Simulation summary

At the r2SCAN+rVV10 level, polar orthorhombic Hf₀.₅Zr₀.₅O₂ (space group 29) with cation-site Ca at 3.12% and compensating O vacancies on 1.56% of the O sublattice ((001) film at +3% biaxial strain, one quasi-random Zr16Hf15CaO63 cell) shows an average Born effective charge of Ca of 2.52 e, an average Born effective charge of Hf of 5.22 e, an average Born effective charge of Zr of 5.29 e and an average Born effective charge of O of -2.63 e.
At the r2SCAN-D4//PBE0-D3(BJ) level, the gas-phase reaction Ru(PhEt)(tBu-dad) → Ru(tBu-dad) + PhEt (PhEt: ethylbenzene, tBu-dad: 1,4-di-tert-butyl-1,4-diazabutadiene) (remark: not checked against measurements; the program warned about an electronic state; a ground state's spin is unsure) shows a bond-breaking enthalpy at 298 K of 288.5 kJ/mol.
According to LAK on r2SCAN geometries, an O atom (bonded to 3 Ga and 1 Zn; to 2 Ga without the defect; 3.39 Å from the defect) at an O vacancy holding one H (charge -1; as H on metal; the missing O was bonded to 1 In and 2 Ga; nearest metals Ga at 1.7 Å, Ga at 1.8 Å, In at 2.5 Å, Ga at 3.4 Å and Zn at 3.4 Å) in InGaZnO₄ quenched into the amorphous state at 270 K ps⁻¹ (remark: such values missed their lab check; a learned potential made the glass; metals trap two of the electrons, and in HSE06 such forms are almost never as stable as charge +1; includes a lasting rearrangement of the glass; the sign means little, as η is near 1) has a C_Q(¹⁷O) of -4.13 MHz.
At the r2SCAN+rVV10 level, lone chromium adatom on suspended monolayer graphene with a subnanometre one-ring pore (six C atoms removed) whose 6 edge atoms are each capped by one hydrogen atom (remark: this method missed its lab check) shows a binding energy at the most stable site, relative to the free atom (positive = bound) of 0.62 eV, a penetration transition-state energy vs. free atom of 0.87 eV, an energy change on moving one Cr atom from the bulk to its most stable site of 3.13 eV, a transition-state energy of through-layer migration, bulk chromium as reference of 4.62 eV, a lowest-energy-site energy with respect to an adatom on the pristine monolayer of -0.20 eV and an energy at the through-sheet saddle point with respect to an adatom on the defect-free sheet of 1.29 eV.
At the r2SCAN+rVV10 level, a free-standing (011) film of 8 cation layers cut from polar orthorhombic (Pca21) HfO2 (polar axis c, at -3% biaxial strain, bare) (remark: not checked against measurements; it may have no barrier to the lower form; only metastable) shows a bond length averaged over cation layer 7 counting inward from the face toward which the polarization points of 2.102 Å and a bond length averaged over cation layer 8 counting inward from the face toward which the polarization points of 2.064 Å.
At the r2SCAN-D4/SMD//B3LYP-D4 level, the wet-etch step in which HF and H₃O⁺ in water jointly break the Si-O bond of the SiO₂ cluster model Si(OH)F₂-OSiH₃ (3 further explicit waters, etchant at 1 mol/L, its parts already together, associative path) (remark: this method missed its lab check) shows a G(reactant complex) − G(separated reactants) at 25 °C of 27.1 kJ/mol, a Gibbs free energy of the first transition state (Si-F bond formation and H transfer) relative to the separated reactants at 25 °C of 43.7 kJ/mol, a ΔG(INT1, adduct) at 25 °C relative to separated reactants of 23.4 kJ/mol, a Gibbs free energy of the second transition state (H transfer) relative to the separated reactants at 25 °C of 29.7 kJ/mol, a relative free energy at 25 °C of the adduct formed as the second intermediate, with the sum of the isolated reactants set to zero of 25.4 kJ/mol and a G_rel of the 3rd TS (Si-O bond-breaking step, T = 25 °C, zero at isolated reactants) of 33.2 kJ/mol.
According to r2SCAN+rVV10//rev-vdW-DF2, cyclo[CH2CH2CH2CHCH] adsorbed on Mo/Si-terminated tetragonal MoSi2(110) (remark: the same calculation in rev-vdW-DF2 missed its lab check on binding energies) has a free energy of adsorption with harmonic vibrational contributions at 200 °C and 10 Pa of 0.03 eV, a free energy of adsorption with harmonic vibrational contributions at 300 °C and 10 Pa of 0.32 eV and a free energy of adsorption with harmonic vibrational contributions at 400 °C and 10 Pa of 0.60 eV.
At the DFT (r2SCAN) level, cubic AlNi (Pm3̄m) (under a constant hydrostatic pressure of 8 GPa, in tension along [111], other stresses relaxed, stress and strain counted from the hydrostatic state) shows a lateral strain ε_lat normal to the plane containing the load axis and [11̄0] at 1% longitudinal tensile strain of -0.2 %, a lateral strain ε_lat normal to the plane containing the load axis and [11̄0] at 2.5% longitudinal tensile strain of -0.5 %, a lateral strain ε_lat normal to the plane containing the load axis and [11̄0] at 5% longitudinal tensile strain of -1.0 %, a lateral strain ε_lat normal to the plane containing the load axis and [11̄0] at 7.5% longitudinal tensile strain of -1.5 %, a lateral strain ε_lat normal to the plane containing the load axis and [11̄0] at 10% longitudinal tensile strain of -2.1 % and a lateral strain ε_lat normal to the plane containing the load axis and [11̄0] at 12.5% longitudinal tensile strain of -2.5 %.
According to r2SCAN+rVV10, a C atom (in C5H10O2; bonded to 2 O and C, and to C of the surface) of reacted tBuCOOH (turned into C6H13O2 (with CH3 from the slab, on Si)) on amorphous SiO₂ with 4.1 Si-CH₃ groups/nm² (coverage 0.69 per nm²) (remark: one small patch, and a learned potential made the glass; other products may be lower) has a minimum bond distance r_min(C–O) of 1.41 Å, a maximum C–O bond length of 1.43 Å, an interatomic distance between bonded C atoms of 1.55 Å, a distance from C to the surface C atom it is bonded to of 1.51 Å and a height along the surface normal, measured from the adsorbate-free slab's topmost heavy atom of -0.4 Å.
At the DD-PBE0 level, an O vacancy in amorphous In-Ga oxide (In:Ga = 2:1) (mean over samples, Fermi level at the conduction band minimum, against ½O2) (remark: a learned potential made the glass; not checked against measurements) shows a min. E_f over sites (charge state +2) of 2.00 eV and a min. E_f over sites (charge state 0) of 2.37 eV.
According to RPBE on rescaled r2SCAN geometries, the Al-F pair (Al on Mo's site and F off-centre on a vacant Mo site) in cubic Mo (Im3̄m) (108-site supercell, 2.45 Å apart, on lattice sites 2.73 Å apart, sharing 1 host neighbour, F beside 4 Mo) (remark: the same calculation in r2SCAN missed its lab check on indium's pairs in Cu and Ag; may include binding to the vacancy beside F) has a binding energy (positive for attraction) of 0.255 eV.
According to RPBE on rescaled r2SCAN geometries, a free-standing 0.47 nm diameter [100] nanowire of cubic RuSi (Pm3̄m) (4 atoms per repeat, as Ru2Si2, 300 K, current along the wire) (remark: not checked against measurements) has a Sharvin conductance of 3.36 G₀, an area-normalized ballistic conductance of 1.50 ×10¹⁵ S/m², a ballistic conductance per unit area relative to bulk of 3.38 and a conductivity ratio σ/σ_bulk assuming equal, constant relaxation times of 1.34.
At the transition-state theory on r2SCAN+rVV10 level, the reaction C5H14NSi* + NH3 → SiMe3(NMe2) + NH2* at a full inhibitor layer of (dimethylamino)trimethylsilane (bound by SiMe3(NMe2) → SiC5H14N* + ½ H2; 1.9 per nm²) on clean Ru(0001) (1.57 nm² cell, gas at 10 Pa) (remark: this method missed its lab check on layers' densities and losses; the loss may only thin the layer) shows a base-10 logarithm of the per-site net rate in s⁻¹ at 150 °C, assuming no competing reactions of -6.3, a base-10 logarithm of the per-site net rate in s⁻¹ at 250 °C, assuming no competing reactions of -4.8, a base-10 logarithm of the per-site net rate in s⁻¹ at 350 °C, assuming no competing reactions of -3.8 and a base-10 logarithm of the per-site net rate in s⁻¹ at 450 °C, assuming no competing reactions of -3.0.
At the DFT (r2SCAN) level, monoclinic (P21/c) HfO2 with In on 18.8% of the cation sites and compensating vacancies on 4.69% of the O sites (stress-free, one quasi-random Hf26In6O61 cell) shows a one third of the trace of the static dielectric tensor at fixed strain of 16.4, a smallest principal value of εr^S (static) of 14.1, a second-largest principal static permittivity at constant strain of 17.0 and a largest principal static dielectric constant at fixed strain of 18.2.
At the LDA on r2SCAN+rVV10 geometries level, the 180° DW on (010) in o-Hf₀.₅Zr₀.₅O₂ (Pca21) (with the tetragonal pattern reversed and the polar layers in register, which is locally Pbca, cations ordered in planes that alternate along a) (remark: not checked against measurements) shows a γDW of -32.9 mJ/m² and a barrier for rigid one-step wall motion, O staying in its cation tetrahedron of 526.7 mJ/m².
At the LAK on r2SCAN geometries level, an In atom (bonded to 6 O at 2.10 to 2.39 Å) in amorphous indium-zinc oxide (1:5 In:Zn) (defect-free, quenched sample 2) (remark: such values missed their lab check, which had only other elements; a learned potential made the glass) shows a ¹¹⁵In quadrupolar coupling constant C_Q of 145 MHz.